Formula	System	Functional	Remark	Gibbs free energy barrier at 25 °C (largest rise from the reactants or any preceding minimum) [kJ mol⁻¹]	Decadic logarithm of the Eyring–Polanyi rate per bond in s⁻¹ at 25 °C with etchant at 1 mol dm⁻³
attack of H<sub>3</sub>PO<sub>4</sub>(aq) that breaks the Si–N bond of Si(OH)<sub>3</sub>-NHSiH<sub>3</sub> (a cluster representing silicon nitride)	1 further explicit water, etchant at 1 mol/L, associative path	ωB97M-V/C-PCM//B3LYP-D4	this method missed its lab check; ωB97M-V's Si-N barriers are far below those from measured etch rates	38.2	6.1